Calculated properties

[HISS] FeNi6 intermetallic (space group R-3, No. 148): density of states within about 0.2 eV of the Fermi level = 0.280 states/eV per atom, spin polarisation near the Fermi level = -31.17 %, largest spin moment on one atom = 3.433 μB
[r²SCAN+SOC] Y6AlTe2 (space group P-62m), neutral Te interstitial, 27-atom cell, from the pure elements (remark: doubtful: it includes the strain energy of another functional's geometry): formation energy = -0.34 eV
[r2SCAN] hexagonal MnFeP, neutral P-site vacancy (V_P) (next to 3 Fe and 6 Mn), 27-atom cell, from the pure elements: formation energy = 2.54 eV
[PBEsol] Ga7N2P2As3 (space group P1), O substituting for N (site 2 of 2), 1 in 4 (remark: doubtful): substitution energy = -1.85 eV
[PBEsol] cesium lanthanum telluride CsLaTe2 (space group C2/m, No. 12): volume = 41.7 Å³/atom
[r2SCAN] Mg3Ga13 intermetallic (space group Amm2, No. 38), Al dopant on a Ga site (Al_Ga) (site 3 of 7), 1 in 26: lattice constant a = 8.248 Å, lattice constant b = 8.254 Å, lattice constant c = 8.415 Å, mean distance from the doped site to its 12 nearest neighbours = 2.920 Å, change in volume per atom = -0.377 %
[PBEsol] La2Pt4Al3Sn intermetallic (space group P-4m2, No. 115), neutral La on the Al site (La_Al) (4-fold site), 30-atom cell, from the pure elements: formation energy = 0.84 eV
[HSE06] O3-LiMoO2, (10-10) surface plane, 5.6 Å film: computed band gap = 0.00 eV
[r2SCAN] CuAl7 intermetallic (space group P4/mmm, No. 123): lattice constant a = 3.943 Å, lattice constant c = 7.865 Å
[PET-MAD-S 1.6 (machine-learned potential)] LaAu4ZnAl2 intermetallic (space group R-3m, No. 166), neutral Al-site vacancy (V_Al), 32-atom cell, from the pure elements: formation energy = 1.23 eV
[SCAN+rVV10] GeTe (space group R-3m): density of states within about 0.4 eV of the Fermi level = 0.093 states/eV per atom
[r2SCAN] CaZr4Zn5 intermetallic (space group P4/mmm, No. 123), (110) surface plane, 9.5 Å film: computed band gap = 0.00 eV
[r2SCAN] dimagnesium silicide (space group P4/nmm, No. 129): lattice constant a = 4.157 Å, lattice constant c = 6.876 Å
[rev-vdW-DF2] ordered Sb2S0.5Te2.5, neutral Sb-site vacancy (V_Sb) (site 3 of 4) in a sheet, 20-atom cell (remark: doubtful: the moment doesn't fit the electron count, so bands are partly filled on this k-mesh): net spin moment of the cell = 1.15 μB, largest spin moment on one atom = 0.180 μB
[r²SCAN+SOC] TaPt2SSe5 (space group P3m1, No. 156), neutral interstitial Ta (Ta_i), 36-atom cell, from the pure elements (remark: doubtful: it includes the strain energy of another functional's geometry): formation energy = 0.67 eV
[PBEsol] HfTiN (space group P3m1), S substituting for N, 1 in 9: substitution energy = 1.28 eV